First-principles data

Within r²SCAN+rVV10, the band of the bend of OH bonded to Si (2 modes per cell) at the reacting site before the step O-HfI3* + H2S → O-HfI2(SH)* + HI (earlier: HfI4 binds at O-H and loses I as HI) on α-cristobalite SiO2(101) with 4.9 single silanols per nm² (1.6 nm² cell) is found to have a contribution of the assigned motion to the band of 72 %.

Within r²SCAN+rVV10, the band of the bend of CH bonded to two C and two Mo (mixed with the bend of CH bonded to two C and Mo; skeletal bend at CH bonded to two C and two Mo; the highest in wavenumber of 3 such; one mode per cell) at the reacting site after the step aniline → NHPh* + H* (aniline dissociates at a bond to H) on clean Mo(110) (cell covering 1.1 square nanometres) (remark: the product may have lower forms) is found to have a contribution of the assigned motion to the band of 37 %.

The band of the bend of OH bonded to Al and Zn (the lower in wavenumber of 2 such; one mode per cell) at the reacting site after the step O-AlCl2* + H2O → O-AlCl(OH)* + HCl (earlier: AlCl3 monomer binds at O-H and loses Cl as HCl) on amorphous InGaZnO4 surface carrying 6.9 × 10¹⁴ OH/cm² (cell covering 1.2 square nanometres) was studied in r²SCAN+rVV10 (remark: one small patch, and a learned potential made the glass; noisy force constants; the product may have lower forms), where its contribution of the assigned motion to the band equals 64 %.

Within r²SCAN+rVV10, the band of the symmetric Si-Cl stretch of Cl bonded to Si (mixed with the Si-Si stretch of SiH bonded to two Cl and Si; one mode per cell) at the reacting site after the step SiHCl3(g) → SiHCl2* + Cl* (at two bonded surface atoms (bare Si and bare Si)) on otherwise H-terminated Si(110) (cell covering 1.3 square nanometres) (remark: the product may have lower forms) is found to have a contribution of the assigned motion to the band of 73 %.

Within r²SCAN+rVV10, the band of the rock of CH3 bonded to Si (the higher in wavenumber of 2 such; 3 modes per cell) at the reacting site after the step SiMe3(NMe2) → SiMe3* + NMe2* on clean (-111) surface of ZrO2 in the monoclinic phase (cell covering 1.3 square nanometres) (remark: the product may have lower forms) is found to have a contribution of the assigned motion to the band of 69 %.

The band of the bend of OH bonded to two Hf (mixed with the symmetric Hf-O stretch of OH bonded to two Hf; antisymmetric Hf-O stretch of O bonded to four Hf; the 7th highest in wavenumber of 7 such; one mode per cell) at the reacting site before the step O-H* + O-Hf(OH)3* → (O)2Hf(OH)2* + H2O (earlier: HfCl4 binds at O-H and loses Cl as HCl, then H2O replaces the grafted group's Cl with OH, releasing HCl (three times)) on hydroxylated monoclinic HfO2(-111) slab carrying 2.3 bridging and 2.3 terminal OH groups per square nanometer (cell covering 1.3 square nanometres) was studied in r²SCAN+rVV10 (remark: less sure, as it couples to atoms that were held), where its contribution of the assigned motion to the band equals 29 %.

Within r²SCAN+rVV10, the band of the rock of CH3 bonded to C (mixed with the bend of CH bonded to two C and Ru; 2 modes per cell) at the reacting site after the step Ru(EtCp)2 → C14H17Ru* + H* (Ru(EtCp)2 dissociates at a C-H bond of an ethyl's CH3) on clean Ir(111) (cell covering 1.0 square nanometres) (remark: the product may have lower forms) is found to have a contribution of the assigned motion to the band of 34 %.

Within r²SCAN+rVV10, the band of the skeletal bend at O bonded to Al, C and Ru (mixed with the skeletal bend at Al bonded to C, O and three Ru; rock of CH3 bonded to C; the lower in wavenumber of 2 such; one mode per cell) at the reacting site after the step AlMe2(OiPr) → AlMe(OiPr)* + Me* on clean Ru(0001) (cell covering 1.0 square nanometres) (remark: the product may have lower forms) is found to have a contribution of the assigned motion to the band of 31 %.

Within r²SCAN+rVV10, the band of the skeletal bend at Mo bonded to four N (mixed with the skeletal bend at N bonded to two C and Mo; 2 modes per cell) at the reacting site after the step N-H* + Mo(NtBu)2(NMe2)2 → N-Mo(NtBu)2(NMe2)* + HNMe2 on (0001)-oriented β-Si3N4 with 6.0 NH2 and 6.0 NH surface species per nm² (cell covering 1.5 square nanometres) (remark: the product may have lower forms; less sure, as it couples to atoms that were held) is found to have a contribution of the assigned motion to the band of 29 %.